compound & symmetry & system & theory & result \\
\hline
Zn3BeS4 & R3m & (11-20) surface & RPBE & E_ads(H) from RPBE 1.85 eV \\
monoclinic nickel tin silicide Ni4Sn3Si & P21/m & (001) face & RPBE & E_ads(H) from RPBE 0.03 eV; adsorption energy of OH calculated with the RPBE functional 0.15 eV; RPBE ΔΔE_ads (H − OH) -0.12 eV \\
monoclinic Y-Pd-Sn compound Y3PdSn3 & C2/m & (20-1) face & RPBE & E_ads(H) from RPBE -0.08 eV; E_ads(S) from RPBE -1.935 eV; RPBE adsorption energy difference E_ads(H) − E_ads(S) 1.85 eV \\
SrMg9Al3 & C2/m & - & RPBE & E_ads(H) from RPBE -0.24 eV \\